DFT (r2SCAN) run on Rh5Ca12 [#87] finished: ε2^inter(3 eV) = 7.7, ε2^inter(5 eV) = 3.3
DFT (r2SCAN) run on InZnBa [#187] finished: ε2^inter(0.5 eV) = 24, ε2^inter(0.75 eV) = 48, ε2^inter(1 eV) = 29, ε2^inter(1.25 eV) = 24, ε2^inter(1.5 eV) = 23, ε2^inter(2 eV) = 7.5
DFT (r2SCAN) run on InPdTe [#216] finished: ε2^inter(0.5 eV) = 0.11, ε2^inter(0.75 eV) = 0.70, ε2^inter(1 eV) = 1.4, ε2^inter(1.25 eV) = 2.9, ε2^inter(1.5 eV) = 6.2, ε2^inter(2 eV) = 14
r2SCAN+rVV10 run on RbKPb2Bi2 [Imm2] finished: ε2^inter(0.5 eV) = 8.3, ε2^inter(0.75 eV) = 13, ε2^inter(1 eV) = 38, ε2^inter(1.25 eV) = 66, ε2^inter(1.5 eV) = 36, ε2^inter(2 eV) = 13
DFT (r2SCAN) run on GaPd3 [#63] finished: ε2^inter(3 eV) = 9.8, ε2^inter(5 eV) = 5.5
DFT (r2SCAN) run on SnIn7Sr2 [#115] finished: ε2^inter(3 eV) = 15, ε2^inter(5 eV) = 3.2
DFT (r2SCAN) run on Y4ZnIn [P4/mmm] finished: ε2^inter(0.5 eV) = 50, ε2^inter(0.75 eV) = 28, ε2^inter(1 eV) = 34, ε2^inter(1.25 eV) = 26, ε2^inter(1.5 eV) = 18, ε2^inter(2 eV) = 16
DFT (r2SCAN) run on Ca2Zn3GaGe4 [P-4m2] finished: ε2^inter(0.5 eV) = 28, ε2^inter(0.75 eV) = 12, ε2^inter(1 eV) = 12, ε2^inter(1.25 eV) = 14, ε2^inter(1.5 eV) = 15, ε2^inter(2 eV) = 24
DFT (r2SCAN) run on TbIr2Ge2 [P4/nmm] finished: ε2^inter(0.5 eV) = 41, ε2^inter(0.75 eV) = 29, ε2^inter(1 eV) = 39, ε2^inter(1.25 eV) = 30, ε2^inter(1.5 eV) = 22, ε2^inter(2 eV) = 16
DFT (r2SCAN) run on Zn2Pd2Ca3As4 [#164] finished: ε2^inter(0.5 eV) = 4.5, ε2^inter(0.75 eV) = 6.7, ε2^inter(1 eV) = 10, ε2^inter(1.25 eV) = 3.8, ε2^inter(1.5 eV) = 2.2, ε2^inter(2 eV) = 7.1
DFT (r2SCAN) run on GaInPd2Ba [#129] finished: ε2^inter(0.5 eV) = 70, ε2^inter(0.75 eV) = 46, ε2^inter(1 eV) = 30, ε2^inter(1.25 eV) = 23, ε2^inter(1.5 eV) = 25, ε2^inter(2 eV) = 10
DFT (r2SCAN) run on Ru3Y4Li [#123] finished: ε2^inter(3 eV) = 9.7, ε2^inter(5 eV) = 9.3